DFT results

Calculations on BaHfN2 [#129] with perturbation theory (r2SCAN) yield a high-frequency dielectric constant used as input to AMSET of 6.5.
Calculations on rhombohedral C60 polymer (C) [R-3m] with perturbation theory (r2SCAN) yield a high-frequency dielectric constant used as input to AMSET of 5.9.
Calculations on AgCuInGaTe4 [#82] with perturbation theory (r2SCAN) yield a high-frequency dielectric constant used as input to AMSET of 11.0.
With perturbation theory (r2SCAN), we obtain for beta-Ga2O3 [C2/m] a high-frequency dielectric constant used as input to AMSET of 3.8.
With perturbation theory (r2SCAN), we obtain for TlBiS2 [#166] a high-frequency dielectric constant used as input to AMSET of 12.5.
Calculations on CdZn2O3 [Cc] with perturbation theory (r2SCAN) yield a high-frequency dielectric constant used as input to AMSET of 5.6.
With perturbation theory (r2SCAN), we obtain for kesterite Cu2ZnSiTe4 (temperature: 600, bands: hse06, carriers: electrons, doping: 19) a high-frequency dielectric constant used as input to AMSET of 11.0.
With perturbation theory (r2SCAN), we obtain for AlTe [#194] a high-frequency dielectric constant used as input to AMSET of 7.1.
Calculations on olivine-type Mg2SiS4 [Pnma] with perturbation theory (r2SCAN) yield a high-frequency dielectric constant used as input to AMSET of 4.6.
Calculations on AgAlGeTe4 [I-4] with perturbation theory (r2SCAN) yield a high-frequency dielectric constant used as input to AMSET of 10.2.
Calculations on BaIn2Sb4 [#62] (temperature: 600, bands: hse06, carriers: holes, doping: 19) with perturbation theory (r2SCAN) yield a high-frequency dielectric constant used as input to AMSET of 19.7.
Calculations on ordered Mg0.8Cd0.2Se [#82] (temperature: 600, bands: hse06, carriers: electrons, doping: 19) with perturbation theory (r2SCAN) yield a high-frequency dielectric constant used as input to AMSET of 4.6.
With perturbation theory (r2SCAN), we obtain for HgZn2Te3 [#44] (temperature: 600, bands: hse06, carriers: holes, doping: 19) a high-frequency dielectric constant used as input to AMSET of 9.4.
With perturbation theory (r2SCAN), we obtain for Zn2Si2AsP3 [#5] a high-frequency dielectric constant used as input to AMSET of 9.8.
Calculations on ordered Mg0.75Zn0.25Te [#215] with perturbation theory (r2SCAN) yield a high-frequency dielectric constant used as input to AMSET of 5.6.
Calculations on Na5CuI4 [#139] (temperature: 300, bands: hse06, carriers: holes, doping: 19) with perturbation theory (r2SCAN) yield a high-frequency dielectric constant used as input to AMSET of 3.9.
With perturbation theory (r2SCAN), we obtain for Bi4Te3Se3 [R3m] a high-frequency dielectric constant used as input to AMSET of 18.5.
With perturbation theory (r2SCAN), we obtain for Cd5Te4S [I-4] (temperature: 600, bands: hse06, carriers: electrons, doping: 19) a high-frequency dielectric constant used as input to AMSET of 7.2.
Calculations on ZnGeAsP [#24] with perturbation theory (r2SCAN) yield a high-frequency dielectric constant used as input to AMSET of 11.8.
Calculations on CuCd2GaTe4 [I-42m] with perturbation theory (r2SCAN) yield a high-frequency dielectric constant used as input to AMSET of 9.5.
With perturbation theory (r2SCAN), we obtain for Sc2GeI2 [#166] (temperature: 900, bands: hse06, carriers: holes, doping: 19) a high-frequency dielectric constant used as input to AMSET of 11.9.
Calculations on ZnSiSb2 [#122] with perturbation theory (r2SCAN) yield a high-frequency dielectric constant used as input to AMSET of 14.2.
Calculations on KPb [#142] with perturbation theory (r2SCAN) yield a high-frequency dielectric constant used as input to AMSET of 11.6.
With perturbation theory (r2SCAN), we obtain for CaZn2As2 [#164] a high-frequency dielectric constant used as input to AMSET of 10.8.